Computed values

* PtGe3 (space group Cmce): r2SCAN energy of formation -0.07 eV/atom
* AgAlTi2O6 (space group Pbam): r2SCAN density 4.60 g/cm³, energy above competing phases 96 meV/atom, cohesive energy 6.06 eV/atom
* Cr₃ZnB (space group Cmcm): r2SCAN calculated band gap 0.00 eV
* theta-Al2O3 (space group C2/m): AFQMC on cohesion (with the RPA's size correction) cohesive energy by AFQMC 6.42 eV per atom, share of the cohesive energy that comes from correlation 29 %; vs observed: Al2O3 (phase not stated): cohesive energy = 6.33 eV per atom (atomization enthalpy at 298 K, from measured heats, thermochemical cycle)
* CuZn₉O₁₀ (space group P1): r2SCAN+U+rVV10 bulk modulus 152 GPa
* ZnSnN₂ (space group P3m1): r2SCAN+rVV10 bulk modulus 183 GPa
* WCuSi (space group P-3m1): r2SCAN density 11.02 g/cm³, energy above competing phases 339 meV/atom, cohesive energy 5.33 eV/atom, states at Fermi level 0.32 per eV per atom
* BiVO₄ (space group Ama2): an optimally tuned hybrid (PBE-based) tuned share of exact exchange at short range 19.3 %, spread of the Wannier function that it's tuned on 1.07 Å²
* Al₂S₃ (space group I-42d), (110) slab: r2SCAN surface energy 0.21 J/m2
* ThMn12-type YFe₁₂: r2SCAN lead of parallel spins with both orders on one structure 205.8 meV per magnetic atom, change of the lead of parallel spins for each 1% more volume 1.81 meV per magnetic atom, excess volume of parallel spins over the opposed order 1.45 %, size of the moments with parallel spins over that in the opposed order 1.07
* Co7Ge (space group Cmcm): r2SCAN energy of formation 0.04 eV/atom
* Na₂BaSiO₄ (space group Pnma): r2SCAN density 4.06 g/cm³, energy above competing phases 43 meV/atom, cohesive energy 5.19 eV/atom